Formula; Space group; System; Functional; Remark; Electron affinity [eV]; experiment
H1 Se2 Y1; P21/m; ultrathin sheet, thickness of 2 layers; HSE06+D3; -; 3.91; -
Na1 Rb1 S1; P4/nmm; (100) surface, 9.3 Å slab; r2SCAN meta-GGA; -; 1.20; -
Ca2 H6 Ru1; Fm-3m; (111) surface, 8.2 Å slab; DFT-LDA; -; 1.64; -
MgH2OCl2; Pnma; (100) surface, 13.2 Å film; BLYP; -; 1.69; -
S2 Zr1; -; Se_S in a sheet, 2.08% Se substitution; DFT-LDA; -; 5.44; -
O4 Sc1 V1; P2/c; (010) surface, 15.6 Å slab; MS1; -; 5.30; -
O2 Si1; R32; (10-10) surface, 4.6 Å slab; DFT-LDA; -; 3.85; O2 Si1 (amorphous): electron affinity = 0.9 eV (300 K, approximate)
La1 P1 Te1; -; (010) slab, thickness t ≈ 8 Å (ordered-cell indices); DFT (PBEsol); -; 4.17; -
Ag3 Mn1 S4; I-42m; (100) surface, 5.6 Å slab; HSE12s; doubtful: this k-mesh is coarse for a metal; 5.56; -
Mo1 S3 Se1 W1; Cm; ultrathin sheet, thickness of 3 layers; EV93; doubtful; 4.74; -
LuMoO4Cl; P-1; (001) surface, 13.0 Å film; HISS+SOC; -; 5.25; -
antifluorite Li2S; -; (110) surface, 22.1 Å slab; DFT (PBEsol); -; 2.09; -
SnGeSeTe; R3m; (010) surface, 10.4 Å film; DFT (PBEsol); -; 4.18; -
I1 N1 Th1; P4/nmm; ultrathin sheet, thickness of 2 layers; TASK; -; 2.50; -
arsenopyrite-type FeAsTe; -; (010) surface, 6.0 Å slab; DFT (PBEsol); -; 4.88; -
H2 Hf1 Se1; R-3m; ultrathin sheet, thickness of 3 layers; rVV10; -; 4.84; -
Hf2 S6 Sn1; -; ultrathin sheet; HISS; -; 5.60; -
B1 In1 N2; I-42d; (110) surface, 7.9 Å slab; MGGAC; -; 3.88; -
O6 Pt2 Sn1; -; ultrathin sheet; revTPSS; -; 5.09; -
Cl6 Cs2 Pb1; P-3m1; (10-10) surface, 12.6 Å slab; r2SCAN meta-GGA; -; 4.85; -
Cd1 Hg1 S2; Pna21; (100) surface, 14.3 Å slab; TASK; -; 4.12; -
Au1 K1 Te2; P4/mbm; (100) surface, 8.0 Å slab; HSE06 hybrid DFT; -; 4.14; -
As2 Ba1 Mg2; I4/mmm; (100) surface, 17.2 Å slab; DFT (PBEsol); -; 3.36; -
Pb7Se6Te; C2/m; (100) surface, 13.6 Å film; HSE06 hybrid DFT; -; 3.40; -
Co1 F2 O6 S2; P-3; ultrathin sheet, thickness of 2 layers; r2SCAN+rVV10; -; 4.63; -
Cd1 Hg1 Mg1 S3; -; (010) slab, thickness ≈ 8 Å, indexed as {100} in the underlying tetragonal cell, Se substituted for the outermost S; DFT (PBEsol); -; 4.31; -
F1 O7 Ta3; Cmmm; (010) surface, 10.7 Å slab; DFT-LDA; -; 3.63; -
Ca1 O4 W1; I41/amd; (100) surface, 11.0 Å slab; DFT-LDA; -; 3.55; -
GeS2; Fdd2; (010) surface, 9.4 Å film; HSE06 hybrid DFT; -; 4.38; -
As2 Ge1; -; neutral V_Ge (site 2 of 2) in a sheet, supercell of 48 atoms; DFT (PBEsol); -; 4.68; -
Cu2 S3 Zr1; C2/m; (100) surface, 9.1 Å slab; r2SCAN meta-GGA; -; 4.05; -
Pb4AsI5; C2/m; (100) surface, 9.6 Å film; LAK; -; 3.65; -